Simulation summary

Crystal  Space group  Theory  Remark  Bulk modulus B0 [GPa]
Zr5Ir  Cmmm  PET-OMat-S (machine-learned potential)  -  108
Sc2ZnO4  R3m  rigid-ion Morse (force field)  -  167
S4 Te1 Zn5  I4̄m2  Stillinger-Weber (force field)  -  88
Al1 Ga1 Ni1 Zn1  P4mm  HSE06 hybrid DFT  -  112
Co4 Ni1 Ta1  F4̄3m  GGA-PBEsol  -  238
Mg2 Ti1  P6/mmm  HSE06 hybrid DFT  -  63
Bi2 Li1 O6 Ru1  R3  GGA-PBEsol  not the ground state  74
Br1 I1 Nb1 Te2  P1̄  rVV10  -  23
C1 Ge13  I4̄m2  GGA-PBEsol  -  74
Ag2 Al2 S3 Se1  C2  SevenNet-0+D3(BJ) (machine-learned potential)  -  59
At4 Cs3 Fr1  Im3̄m  GGA-PBEsol  -  12
Rb2AuCl  Cmcm  GGA-PBEsol  -  15
SrAl2Ge2O8  P-3  GGA-PBEsol  -  88
In6 N1 P5  Pmm2  GGA-PBEsol  -  72
In1 Mo3  P4/mmm  SOGGA  -  193
Sc2ZrO  Cmmm  SevenNet-0 (machine-learned potential)  doubtful: it relaxed to a cell whose proportions differ from the given one's by over 8%  141
C1 Si6 Sn1  Cm  GFN1-xTB (tight binding)  -  75
GaIn4As3P2  R3m  GGA-PBEsol  -  61
Ca4 N6 Sb1 Ta1  C2  GGA-PBEsol  -  114
B4 Nb1 Ta2 Zr1  Pmm2  GGA-PBEsol  -  261
B2 Cd1 Ge1 O6  R3̄  GGA-PBEsol  -  159
Se6 Ta1 Ti1 Zr1  P3m1  rVV10  -  38
Be1 Hg1 Te4 Zn2  P4̄2m  PET-OMat-S (machine-learned potential)  -  44
LaYGa2Zn2  P-3m1  GGA-PBEsol  -  76